DFT results

r2SCAN+rVV10 gives the reaction O-Si(SiCl3)Cl2* + Me2NNH2 → O-Si(SiCl3)Cl(NHNMe2)* + HCl (co-reactant's ligand exchange; following O-H* + Si2Cl6 → O-Si(SiCl3)Cl2* + HCl; the grafted Si is bonded to one O of the surface; SiCl3 = trichlorosilyl) on hydroxylated α-cristobalite SiO2(101) (single silanols, 4.9 OH/nm²) (1.63 nm² cell) (remark: this method missed its lab check on barriers; a higher saddle may lie on the way; no saddle was found) an intrinsic activation energy (adsorbed state to transition state) of 0.95 eV.